Computed values

We ran DFT (r2SCAN) on Ti3W2MoB4 (Amm2) (remark: −3.25 eV on another face) and found that its ΔE_OH* (r2SCAN) is -2.43 eV.
We ran DFT (r2SCAN) on a (20-1)-oriented Rb4IrO4 surface (#12) (slab: large) and found that its ΔE_OH* (r2SCAN) is -0.21 eV, its ΔE_OOH* (r2SCAN) is 2.73 eV and its r2SCAN adsorption energy difference (OH minus OOH) is -2.95 eV.
We ran DFT (r2SCAN) on a (010)-oriented Ta3GaC surface (#63) (slab: large) and found that its ΔE_OH* (r2SCAN) is -1.586 eV.
We ran DFT (r2SCAN) on the (001) surface of Hf2NbTe2 (I4/mmm) and found that its ΔE_OH* (r2SCAN) is 0.70 eV, its ΔE_OOH* (r2SCAN) is 4.11 eV and its r2SCAN adsorption energy difference (OH minus OOH) is -3.402 eV.
We ran DFT (r2SCAN) on a (010)-oriented Ca2Cu3 surface (#64) and found that its ΔE_OH* (r2SCAN) is -2.54 eV, its E_ad of Cl using r²SCAN is -3.32 eV and its r2SCAN adsorption energy of Cl relative to that of OH is -0.782 eV.
We ran DFT (r2SCAN) on a (010)-oriented Na2PtTe2 surface (#36) and found that its ΔE_OH* (r2SCAN) is -0.52 eV, its ΔE_OOH* (r2SCAN) is 2.87 eV and its r2SCAN adsorption energy difference (OH minus OOH) is -3.388 eV.
When a (010)-oriented RbPd4Se2 surface (#65) is calculated with DFT (r2SCAN), the ΔE_OH* (r2SCAN) is -0.96 eV, the ΔE_OOH* (r2SCAN) is 2.20 eV and the r2SCAN adsorption energy difference (OH minus OOH) is -3.157 eV.
We ran DFT (r2SCAN) on a (001)-oriented FeNi4Zn3 surface (#123) and found that its ΔE_OH* (r2SCAN) is -0.57 eV, its ΔE_OOH* (r2SCAN) is 2.85 eV and its r2SCAN adsorption energy difference (OH minus OOH) is -3.423 eV.